DFT results

Compound & System & Theory & Remark & Hf 4f7/2 BE shift from the substrate signal [eV] & Hf 4f7/2 core-level shift excluding final-state screening, relative to the same line of the substrate [eV] & ΔBE_final(Hf 4f7/2) vs. substrate peak [eV] \\
\hline
amorphous HfO2 with 6.7 OH groups/nm² & Hf atom (in Cl2Hf; bonded to 2 Cl, and to 4 O of the surface) of the adsorbed product of the step O-H* + O-HfCl3* → (O)2HfCl2* + HCl (earlier: HfCl4 binds at O-H and loses Cl as HCl), coverage 0.84 per nm² & r2SCAN ΔSCF on r2SCAN+rVV10 geometries & its lab check passed, but had no case like this; one small patch, and a learned potential made the glass; the product may have lower forms; less sure for a transition metal in a compound & 0.50 & 0.26 & 0.24 \\